DFT results

We ran PBE0-D3(BJ)/SMD//B3LYP-D4 with 12 explicit outer waters on the aqueous equilibrium [BaF(H2O)7]⁺ ⇌ [BaF(OH)(H2O)4] + 2 H2O + H⁺ (remark: the same calculation in ωB97M-V/SMD missed its lab check; the method's mean absolute error on like measurements is 2.2 log units) and found that its pK_a at 25 °C is 13.6.

We ran PBE0-D3(BJ)/SMD//B3LYP-D4 with 12 explicit outer waters on the acid dissociation [Cr(C4H5O6)(H2O)4]²⁺ ⇌ [Cr(C4H4O6)(H2O)4]⁺ + H⁺ in water (ligand, in any protonation state: L-tartrate) (remark: the same calculation in ωB97M-V/SMD missed its lab check; the method's mean absolute error on like measurements is 2.2 log units) and found that its pK_a at 25 °C is 0.0.

When the aqueous equilibrium [Sc(H2PO4)(H2O)5]²⁺ ⇌ [Sc(HPO4)(H2O)5]⁺ + H⁺ (ligand, in any protonation state: phosphate) is calculated with ωB97M-V/C-PCM//B3LYP-D4 with no outer waters and a literature proton hydration energy (remark: the same calculation in ωB97M-V/SMD missed its lab check), the pK_a at 25 °C is -2.8.

We ran r2SCAN-D4/SMD//B3LYP-D4 with no outer waters and a literature proton hydration energy on the aqueous-phase deprotonation [In(C2HO4)(H2O)5]²⁺ → [In(C2O4)(H2O)4]⁺ + H⁺ + H2O (ligand, in any protonation state: oxalate) (remark: the same calculation in ωB97M-V/SMD missed its lab check; the method's mean absolute error on like measurements is 4.0 log units) and found that its pK_a at 25 °C is -5.0.